We ran transition-state theory on ωB97M-V//r2SCAN+rVV10 on the reaction Mo(cht)(CO)3 → Mo(cht)(CO)2* + CO (Mo(cht)(CO)3 = tricarbonyl(cycloheptatriene)molybdenum) at a full inhibitor layer of trimethoxy(propyl)silane (bound by Si(nPr)(OMe)3 + H* → SiC5H13O2* + CH4O; 2.8 per nm²), less one molecule per cell, on a-SiO2 (4.1 OH/nm²) (1.45 nm² slab cell, gas phase at 10 Pa) (remark: not checked against measurements; from a constrained structure, not a true saddle; one patch of a glass that a learned potential made; the slab has a lower form; with estimated vibrations) and found that its Arrhenius activation energy of the reaction from the adsorbed state at 250 °C is 1.24 eV, its lg(k/s⁻¹) for the reaction starting from the adsorbed state, 250 °C is 0.8, its log10(k_rev/s⁻¹) at 250 °C is 9.1 and its log10 of the reactive uptake coefficient at 250 °C is -8.3.